Computed values

According to r2SCAN, the As_Si–O_Ni pair with O off-center in nickel monosilicide (space group No. 62) (MnP-type lattice, 96-site simulation cell, pair at r = 4.59 Å, nominal site separation 3.48 Å, coordination shells share no host atoms, 3 Si around O) has a nearest O–Si separation of 1.74 Å and an off-center displacement of O of 1.14 Å.